[r²SCAN] C3 Si4 Sr4 (space group P21): E_f = -0.21 eV atom⁻¹